{"formula": "unmodified copper (111)", "case": "ordered monolayer of the thiol C7H8S (R-SH → RS* + ½ H2, R = benzyl)", "xc": "BEEF-vdW on rev-vdW-DF2 geometries", "remark": "this kind of calculation missed its lab check; without the metal adatoms that real thiolates bind", "surface coverage that minimizes the energy per molecule (out of 3.64, 4.55 and 5.21) [molecules/nm²]": 4.55}